crystal  case  theory  remark  minimum bond distance r$_{min}$(Ni–Si) [Å]  largest bond length d(Ni–Si) [Å]  Ni(surface)-N(adsorbate) bond distance [Å]
bare NiSi(010), in the setting Pnma, whose b is the shortest axis  surface Ni atom (bonded to 4 Si, and to N of the adsorbate; 0.3 Å above the adsorbate-free surface's top heavy atom) beside intact adsorbed N2, coverage 0.89 per nm²  r2SCAN+rVV10  the thin slab distorts; the surface is metastable, as it has a lower form  2.27  2.38  1.87